Calculations on CaRu₂P₂ (I4/mmm) with r2SCAN yield a Drude plasma frequency in the a direction of 3.9 eV and a c-axis plasma frequency of 4.8 eV.
Calculations on CuIn3Se5 (P1) with r²SCAN+rVV10 and r²SCAN yield a frequency of the strongest IR mode of 179 cm⁻¹, a maximum IR mode intensity of 218 km/mol, a total integrated IR intensity of 1405 km/mol and an ωLO,max of 241 cm⁻¹.
Calculations on Ba₃Sc₂Ge₄O₁₄ (C2) with r2SCAN yield a C46 of -2.9 GPa.
Calculations on WTeSe (C2/m) (T = 600 K) with r²SCAN+rVV10 (remark: metallic, and in good metals electrons carry most of the heat; the lattice part leaves out scattering by electrons, so may be too high) yield a lattice heat conductivity of 4.6 W/mK, a kL (no isotope scattering) of 4.6 W/mK, a lattice contribution to the thermal conductivity with 100 nm grains of 3.3 W/mK, a phonon thermal diffusivity of 2.7 mm²/s, a constant-volume heat capacity of 1.71 MJ/(m³ K) and a mode-heat-capacity-weighted average anharmonic linewidth as a percentage of frequency of 1.4.
Calculations on BaPtV₂O₈ (C2/m) with r2SCAN yield a NN V–O separation of 1.66 Å, a NN Pt–O separation of 1.95 Å and a NN Ba–O separation of 2.73 Å.
Calculations on Ba₂WS₅ (I4mm) with r²SCAN+rVV10 yield a single-axis rms displacement u_rms (Ba, 298 K) of 0.120 Å, a single-axis rms displacement u_rms (W, 298 K) of 0.100 Å and a single-axis rms displacement u_rms (S, 298 K) of 0.117 Å.
Calculations on holes in Na₂CS₃ (disodium trithiocarbonate) (C2/c) with HSE06 + SOC yield a Seebeck coefficient α for a doping density of 1e+18/cm³ at 600 K of 712 uV/K, a Seebeck coefficient α for a doping density of 1e+19/cm³ at 600 K of 514 uV/K, a Seebeck coefficient α for a doping density of 1e+20/cm³ at 600 K of 315 uV/K and a Seebeck coefficient α for a doping density of 1e+21/cm³ at 600 K of 120 uV/K.
With r2SCAN, we obtain for Zr₆Ru₇Al₁₆ (Fm3̄m) (remark: has imaginary modes; without LO-TO splitting) a highest optical phonon frequency at Γ of 388 cm⁻¹.
With HSE06 + SOC, we obtain for electrons in Zr₃Sn₂S₈ (C2/m) a maximum PF/τ at 300 K with a Seebeck coefficient of at least 100 μV/K in magnitude of 5.4 ×10¹⁰ W/(m K² s).
With HSE06, we obtain for the Te 3d5/2 core level of Ge₂TeSe (R3̄m) an electron binding energy with the valence band edge Ev taken as zero of 569.67 eV.
Calculations on NiGeO₃ (R3̄) with r²SCAN+U yield a single-axis rms displacement u_rms (Ni, 0 K) of 0.038 Å, a single-axis rms displacement u_rms (Ge, 0 K) of 0.032 Å and a single-axis rms displacement u_rms (O, 0 K) of 0.049 Å.
Calculations on Ba₃CoSb₂O₉ (P3̄m1) with r²SCAN+U and PBEsol+U yield a frequency of the strongest IR mode of 619 cm⁻¹, a maximum IR mode intensity of 2607 km/mol, a total integrated IR intensity of 11700 km/mol and an ωLO,max of 711 cm⁻¹.